We ran rigid-ion Morse (force field) on monoclinic MgZn3O4 (Pm) and found that its total energy with respect to the Cc-ordered phase is -0.036 meV per atom.